DFT results

CoCp2 adsorbed on Ge(100)-(2×1), with one OH and one H on each dimer, and every OH on the same side of the row, coverage 0.78 per nm², intact; HSE06-D3//r²SCAN+rVV10 (remark: not checked against measurements; the gap nearly closes, so it's sensitive to the cell and method); adsorbate binding energy Eb (more negative = stronger binding) -0.62 eV
diamond cubic silicon in Fd-3m, cubic, Si(i)–As(Si), net spin 0 μB at charge +1 and 1 μB at charge 0; r²SCAN (remark: it has rearranged away from the named sites; this method missed its lab check); (1+/0) defect level above the top of the valence band 0.13 eV; (1+/0) defect level below the bottom of the conduction band 0.65 eV